First-principles data

InGaAlTe3 (space group Cm) (+2.4% biaxial strain in the (001) plane) was studied in HSE06+D3, where its largest Te–ligand distance in the first coordination shell equals 2.860 angstrom and its out-of-plane strain ε_⊥ for the (001) orientation equals -0.482 %.
Pb2Mg6Se4Te3S (space group Fmm2) was studied in HSE06, where its largest Te–ligand distance in the first coordination shell equals 3.062 angstrom.